Calculations on LuHBrI [#164] with r2SCAN+D3(BJ) yield a bulk modulus of 29 GPa.

With DD-RSH-CAM, we obtain for Mg3CdHgSeTe4 [Cm] a calculated minimum direct energy gap of 2.323 eV.

Calculations on Mg3PbSe2Te2 [#42] with PET-OMat-S (machine-learned potential) yield an atomic volume of 33.4 Å³/atom.

With PBEsol, we obtain for NaCl-type NaH a calculated minimum direct energy gap of 4.521 eV.

With r2SCAN, we obtain for Hf4Fe3Rh [P4/mmm] (remark: doubtful) a spin polarization near the Fermi level of 39.98 %.

With r2SCAN, we obtain for TiAlO3 [#62] a lattice constant a of 5.194 Å, a lattice parameter b of 7.101 Å, a c lattice constant of 4.854 Å, a volumetric mass density of 4.558 g cm⁻³, a ⟨dNN⟩ of 1.913 Å and a shortest Ti–neighbor distance in the first coordination shell of 2.040 Å.

Calculations on Pd2Pb3 [#194] with rVV10 yield a calculated electronic band gap of 0.00 eV.

Calculations on CrPd2Ag [#123] (pressure: 4 GPa) with OFR2 yield an average DOS within approximately ±0.2 eV of the Fermi level of 0.686 states/eV per atom, an average electron speed at the Fermi level of 3.709 10⁵ m/s, a spin polarization near the Fermi level of 64.91 % and a maximum spin magnetic moment on a single atom of 3.376 μB.

Calculations on Zr2IrNi3Si4 [#115] (+1% equibiaxial strain in (001), other strain components zero) with r2SCAN yield an average DOS within approximately ±0.2 eV of the Fermi level of 0.359 states/eV per atom.

Calculations on MnCoPd2Pt8 [#107] with r2SCAN (remark: doubtful) yield a spin polarization near the Fermi level of 7.47 %.

Calculations on BaSrO4 [C2/m] (at 12 GPa) with rSCAN yield an electron effective mass m* of 0.55 m_e.

With PBEsol, we obtain for CePd2Zn3 [#191] a magnetic moment per atom of 0.16 Bohr magnetons per atom.

Calculations on Cr3Rh4 [#139] ((001) plane strained biaxially by +1.5%) with PET-OMat-S (machine-learned potential) yield an E_strain of 5.636 meV per atom and a mean in-plane stress σ∥ (positive = tensile) of 4.446 GPa.

With SevenNet-0 (machine-learned potential), we obtain for V4CoNi3Si4 [#25] an atomic volume of 13.7 Å³/atom.

With HSEsol, we obtain for Sr2CaCoS6 [P21/c] (spins alternating (001) planes) (remark: doubtful: it includes the strain energy of another functional's geometry) an energy relative to the ferromagnetically initialized state of -321.7 meV per Co atom.

Calculations on VSnO4 [#26] with r2SCAN yield an electron effective mass m* of 2.58 m_e.

With PET-OMat-S (machine-learned potential), we obtain for V2CrRh5 [#8] a bulk modulus of 204 GPa.

With r2SCAN+rVV10, we obtain for NbSnPtS6 [#156] (shear strain of +2.25% between the [1-100] and [11-20] directions) a calculated electronic band gap of 0.00 eV.

Calculations on Ba2TaTiO6 [P4/mmm] with MACE-MPA-0 (machine-learned potential) yield a modulus of rigidity (Hill average) of 86.65 GPa, a Young's modulus (Voigt–Reuss–Hill average) of 216.8 GPa, a second-order elastic constant C11 of 292.2 GPa, a second-order elastic constant C12 of 99.24 GPa, a second-order elastic constant C13 of 87.53 GPa and a second-order elastic constant C33 of 199.8 GPa.

With PET-OMat-S (machine-learned potential), we obtain for MnAu8Cu2 [#12] ((100) plane strained biaxially by -0.75%) an E_strain of 0.556 meV per atom and a mean in-plane stress σ∥ (positive = tensile) of -0.686 GPa.

Calculations on V4Ru4Zn3Cu [#107] with r2SCAN-L yield an average DOS within approximately ±0.4 eV of the Fermi level of 0.643 states/eV per atom.

Calculations on ZnTiN2 [#156] with PBEsol yield a ΘD (elastic) of 493.8 K.

Calculations on LiHf2Cl6 [#162] (pressure: 1.5 GPa) with HSE06 yield a calculated electronic band gap of 0.00 eV.

With HSE12s, we obtain for ReFe2Si3 [#65] (lattice parameters set to MnFe2Si3 values) a magnetic moment per atom of 0.88 Bohr magnetons per atom.